Ti substituting for Al at the Σ3 (111)[1-10] symmetric tilt grain boundary in CsCl-type IrAl, substituting on the most compressed Al site, one solute atom per 0.62 nm²
functional: r²SCAN
remark: not checked against measurements
impurity segregation energy with respect to a substitutional lattice site in bulk IrAl (negative if bound): -0.53 eV

Al substituting for Ir at the metastable form of the coincidence interface of IrAl(110) with O-terminated α-quartz SiO2(0001), substituting on the most open Ir site, one antisite atom per 1.27 nm², matched at 10:6 surface cells, rotated by 0°, SiO2 strained by 1.4% and -0.6%
functional: r²SCAN
remark: not checked against measurements; an idealized interface, with no sites tried inside the SiO2; the partner has distorted; the clean interface may be only metastable; the host has moments that may be an artifact
impurity segregation energy with respect to a substitutional lattice site in bulk IrAl (negative if bound): -5.22 eV